r2SCANh+SOC predicts that ordered In₀.₃₇₅Ga₀.₆₂₅P₀.₂₅As₀.₇₅ (R3m) has a calculated direct band gap of 0.696 eV.